Simulation summary

A sheet of BiMoN3 in P4mm (thickness 1 layer) was studied in rev-vdW-DF2, where its calculated bandgap energy equals 0.19 eV.